Simulation summary

θ-aluminum(III) oxide, vacancy–H defect pair ($\mathrm{Vac_{O}}$–$\mathrm{H_{i}}$), charge 0, spin 1/2, on the O site with 3 Al at a mean 1.79 Å, about Cs symmetry, nucleus: Al with 6 O at 1.85 to 2.00 Å, 3.25 Å from the atom with the most spin, mean of 2 alike | PBEsol on HSE06 geometries (remark: this charge is never the stable one) | ²⁷Al nuclear quadrupole coupling constant (NQCC): 2.81 MHz | spin density integrated over the atom's Voronoi cell: 0.005 electrons
wurtzite AlN (P63mc), Pt on Al's site, charge +1, spin 1, about C3v symmetry, nucleus: Al with 4 N at 1.87 to 1.91 Å, 2.99 Å from the atom with the most spin, mean of 3 alike | r²SCAN on HSE06 geometries (remark: the sign means little, as η is near 1) | ²⁷Al nuclear quadrupole coupling constant (NQCC): -4.54 MHz